First-principles data

At the transition-state theory on rev-vdW-DF2//r2SCAN+rVV10 (no better than guessing on published processes) level, the initial uptake of bis(ethylcyclopentadienyl)ruthenium with no inhibitor on TiN(111), with a full layer of NH in the places of the next N versus methylated amorphous SiO2 (a model of SiOCH), with 2.8 Si-CH3 and 1.4 OH per nm² (precursor at 10 Pa) (remark: this method missed its lab check on sticking probabilities; first steps on ideal surfaces, not a film's selectivity; one patch of a glass that a learned potential made; the slab may have a lower form; this approach missed its lab check on selectivity; uptake on NH-covered TiN may be too low; uptake on SiOCH may be too high) shows a log10 of the uptake rate on NH-covered TiN over that on SiOCH (250 °C) of -7.3 and a log10 of the uptake rate on NH-covered TiN over that on SiOCH (350 °C) of -6.6.